Calculated properties

Calculations on tetragonal NbVPd$_{2}$ in #123 with RPA@r2SCAN yield an E$_{f}$ of -0.29 eV per atom.